Computed values

[HSE06@PBE] ferroelectric LiTaO₃ in R3c: theoretical band gap = 5.65 eV [measured: band gap 4.7 eV]